Calculated properties

crystal	space group	functional	result
YSn<sub>2</sub>O<sub>3</sub>F	No. 44	r2SCAN+rVV10	ΔE<sub>f</sub> -2.55 eV per atom
kesterite Ag<sub>2</sub>ZnSiS<sub>4</sub>	-	DFT-r2SCAN	mean atomic volume 20.8 Å³ per atom